[DFT-PBEsol] GeSi2C2Sn (Cm), +0.5% uniaxial strain along [010]: volume = 15.1 Å³/atom